DFT results

YNb2Pd9 (space group I4/mmm), neutral Pd vacancy (site 3 of 4), 24-atom cell by AM05 => N(E) within ~0.4 eV of E_F 0.480 states/eV per atom
Sc4Ga3Ge (space group Pmm2) by HSE06 hybrid DFT => N(E) within ~0.4 eV of E_F 0.543 states/eV per atom
SnGe3 (space group R3m) by HSE06 hybrid DFT => N(E) within ~0.4 eV of E_F 0.043 states/eV per atom
Zr4RuPd (space group P4/mmm), Pd(Ru)⁰, 24-atom cell by HSE06 hybrid DFT => N(E) within ~0.4 eV of E_F 0.591 states/eV per atom
Ca2IrSi (space group R3m) by HISS => N(E) within ~0.4 eV of E_F 0.578 states/eV per atom
Ta5Ga2C3 (space group R-3m), Si substituting for Ga, 1 in 8 by DFT-LDA => N(E) within ~0.4 eV of E_F 0.294 states/eV per atom
TaRhNi4 (space group F-43m), Ta(Ni)⁰, 24-atom cell by BLYP => N(E) within ~0.4 eV of E_F 0.903 states/eV per atom
MnAl2Si (space group P63/mmc) by r2SCAN meta-GGA => N(E) within ~0.4 eV of E_F 0.447 states/eV per atom
W2Si (space group Fddd) by r2SCAN meta-GGA => N(E) within ~0.4 eV of E_F 0.457 states/eV per atom
Ca2La4As3N2 (space group I4/mmm), V(La)⁰, 33-atom cell by r2SCAN meta-GGA => N(E) within ~0.4 eV of E_F 0.065 states/eV per atom
quadruple perovskite SrFe4Cu3O12 by BEEF-vdW => N(E) within ~0.4 eV of E_F 0.478 states/eV per atom, spin polarisation near the Fermi level -23.56 %, largest local spin magnetic moment μ_spin 2.568 μ_B
LaAuSi (space group P63mc) by DFT-LDA => N(E) within ~0.4 eV of E_F 0.565 states/eV per atom
Cs2PdCuCl6 (space group I4/mmm), Br substituting for Cl (next to 1 Cu), 1 in 24 by optPBE-vdW => N(E) within ~0.4 eV of E_F 0.294 states/eV per atom
1T-TaS2 (space group P-3m1), Pb(Ta), 1 in 18 by optB86b-vdW (remark: doubtful: the cells may differ in a second way, such as a distortion that only some of them made, so their differences needn't come from the stated change) => N(E) within ~0.4 eV of E_F 0.425 states/eV per atom
Co2HfGe2 (space group Fmmm) by DFT (PBEsol) (remark: doubtful: it relaxed to a cell whose proportions differ from the given one's by over 8%) => N(E) within ~0.4 eV of E_F 0.676 states/eV per atom
B20 NiSi (space group P213), Be substituting for Si, 1 in 16 by DFT (PBEsol) => N(E) within ~0.4 eV of E_F 0.319 states/eV per atom
Y2IrAl3 (space group P63/mmc), Ca(Y), 1 in 12 by HSE06 hybrid DFT => N(E) within ~0.4 eV of E_F 0.281 states/eV per atom
TiCu6Al6 (space group C2/m), V(Cu)⁰ (site 1 of 2), 26-atom cell by DFT (PBEsol) => N(E) within ~0.4 eV of E_F 0.354 states/eV per atom
La3Pt4Zn4 (space group C2/m) by DFT (PBEsol) => N(E) within ~0.4 eV of E_F 0.523 states/eV per atom
TaSn3S6Se2, free-standing 2D crystal by HSE06 hybrid DFT => N(E) within ~0.4 eV of E_F 0.125 states/eV per atom
Mo3W3Si2 (space group R32) by DFT-LDA => N(E) within ~0.4 eV of E_F 0.464 states/eV per atom
Y2CoNiO6 (space group R-3), V(Co)⁰, 40-atom cell by DFT (PBEsol) (remark: doubtful: the moment doesn't fit the electron count, so bands are partly filled on this k-mesh) => N(E) within ~0.4 eV of E_F 0.407 states/eV per atom, spin polarisation near the Fermi level -25.49 %, total magnetization of the cell 4.559 μ_B, largest local spin magnetic moment μ_spin 0.873 μ_B
ThAsS (space group P4/nmm), V(S)⁰, 24-atom cell by DFT (PBEsol) => N(E) within ~0.4 eV of E_F 0.487 states/eV per atom
TiCu2Al (space group P2/m), Al(Cu)⁰ (next to 4 Al, 6 Cu and 2 Ti), 36-atom cell by r2SCAN+rVV10 => N(E) within ~0.4 eV of E_F 0.758 states/eV per atom